Cs3H2F(100) slab [I4/mmm], film 8.7 angstroms in thickness by PET-MAD-S 1.6 (machine-learned potential) → E_surf 0.23 J m-2